{"compound": "ordered InSe0.75S0.25", "space_group": "No. 156", "system": "neutral S vacancy defect (Vac_S), periodic cell with 32 atoms", "method": "PBE+D3(BJ)", "calculated widest gap in the density of states around EF [eV]": 0.445, "calculated E_LUMO − E_HOMO [eV]": 0.445}
{"compound": "Cd10SeSTe8", "space_group": "Pm", "method": "DFT (PBEsol)", "average distance from S to its 4 nearest neighbors [Å]": 2.609, "average distance from Se to its 4 nearest neighbors [Å]": 2.703}
{"compound": "WGeSi", "space_group": "No. 8", "system": "Sb substitutional on Ge (Sb_Ge) (site 3 of 5), Sb doping level: 6.67%", "method": "DFT (PBE)", "density of states within about 0.4 eV of the Fermi energy [states/eV per atom]": 0.217}
{"compound": "RhCo", "space_group": "No. 187", "system": "Ni substitutional on Co (Ni_Co), 12.5% Ni doping, +2% biaxial strain in the (0001) plane", "method": "DFT (PBEsol)", "a-axis length [Å]": 2.672, "unit-cell edge length c [Å]": 4.087, "mean dopant–neighbour distance over the 12 closest atoms [Å]": 2.619, "relative change in mean atomic volume [%]": 0.004}
{"compound": "scheelite HfGeO4", "system": "Nb substitutional on Ge (Nb_Ge), 1/4 substitution", "method": "DFT (PBE)", "a-axis length [Å]": 4.963, "unit-cell edge length c [Å]": 10.59, "mean dopant–neighbour distance over the 4 closest atoms [Å]": 1.951, "relative change in mean atomic volume [%]": 2.081}
{"compound": "K2Na2H4SeS3", "space_group": "No. 8", "method": "r2SCAN meta-GGA", "mean atomic volume [Å3/atom]": 21}
{"compound": "ordered CdSe0.5Te0.5", "space_group": "No. 160", "system": "As substitutional on Se (As_Se), 1/7 substitution", "method": "DFT (PBE)", "a-axis length [Å]": 4.512, "unit-cell edge length c [Å]": 22.31, "mean dopant–neighbour distance over the 4 closest atoms [Å]": 2.614, "relative change in mean atomic volume [%]": -0.405}
{"compound": "ordered Hf0.75Zr0.25O2", "space_group": "No. 121", "system": "neutral native Hf interstitial (Hf_i), 24-atom simulation cell, with respect to the elemental phases", "method": "DFT (PBEsol)", "remark": "doubtful", "energy of formation [eV]": 3.4}
{"compound": "VCoCuAl(110) slab", "space_group": "No. 99", "system": "5.9 Å thick film", "method": "DFT (PBE)", "γ_surf [J/m²]": 1.8}
{"compound": "Ga3NPAs(11-20) slab", "space_group": "No. 156", "system": "5.6 Å thick film", "method": "SevenNet-l3i5 (machine-learned potential)", "γ_surf [J/m²]": 0.4}
{"compound": "W2SeTe3", "space_group": "C2/m", "system": "sheet, 2 layers", "method": "HSE06@PBE", "IP [eV]": 4.9}
{"compound": "HfSnMoS6", "system": "freestanding sheet", "method": "AM05", "IP [eV]": 5.7}
{"compound": "ordered Hg0.5Zn0.5Te", "space_group": "No. 156", "method": "PET-MAD-S 1.6 (machine-learned potential)", "mean atomic volume [Å3/atom]": 32}
{"compound": "As4P", "space_group": "No. 8", "system": "Sb substitutional on As (Sb_As) (site 3 of 8), 1/24 substitution", "method": "PBEsol+D3(BJ)", "density of states within about 0.4 eV of the Fermi energy [states/eV per atom]": 0.156}
{"compound": "Ba2N", "space_group": "No. 166", "method": "DFT-LDA", "density of states within about 0.2 eV of the Fermi energy [states/eV per atom]": 0.660, "avg. Fermi velocity vF [10⁵ m/s]": 2.987}
{"compound": "quartz (SiO2)", "space_group": "No. 154", "system": "(0001) facet, 9.1 Å thick film", "method": "DFT (PBEsol)", "electron affinity (EA) [eV]": 4.7, "experiment": "SiO2 (amorphous): electron affinity 0.9 eV (300 K, approximate)"}
{"compound": "Co3NiSi8", "space_group": "I4/mmm", "system": "Ge substituting for Si, 6.25% Ge", "method": "DFT (PBEsol)", "a-axis length [Å]": 5.337, "unit-cell edge length c [Å]": 10.68, "mean dopant–neighbour distance over the 4 closest atoms [Å]": 2.344, "relative change in mean atomic volume [%]": 0.927}
{"compound": "ordered Al0.5In0.5N(11-20) slab", "space_group": "No. 166", "system": "9.2 Å thick film", "method": "MACE-MPA-0 (machine-learned potential)", "γ_surf [J/m²]": 1.3}
{"compound": "ScTaFe(110) slab", "space_group": "No. 69", "system": "9.0 Å thick film", "method": "DFT (PBEsol)", "remark": "doubtful", "γ_surf [J/m²]": 2.4}
{"compound": "WSSe", "system": "neutral antisite S on the Se sublattice (S_Se) in a sheet, periodic cell with 36 atoms", "method": "r2SCAN meta-GGA", "remark": "doubtful", "electron affinity (EA) [eV]": 3.6}
{"compound": "FeB-type TiSi(001) slab", "space_group": "No. 62", "system": "12.3 Å thick film", "method": "DFT (PBE)", "calculated band gap [eV]": 0.0, "experiment": "bulk TiSi (Pnma): band gap 0 eV (metallic, no gap)"}
{"compound": "Si2GeC(010) slab", "space_group": "No. 8", "system": "8.6 Å thick film", "method": "DFT (PBEsol)", "calculated band gap [eV]": 0.0}
{"compound": "Ba2ZnMoO6(110) slab", "space_group": "No. 225", "system": "11.6 Å thick film", "method": "WC", "remark": "doubtful: it includes the strain energy of another functional's geometry", "γ_surf [J/m²]": 1.0}
{"compound": "LaBiO2I2", "space_group": "No. 99", "system": "freestanding sheet, 1 monolayer", "method": "r2SCAN+rVV10", "formation energy [eV per atom]": -2.2}